DFT results

We ran HSE06+D3(BJ) on CaSn2S5 (Pmmn) and found that its calculated widest DOS gap near the Fermi level E_F is 2.227 eV and its calculated electronic gap between occupied and empty levels is 2.227 eV.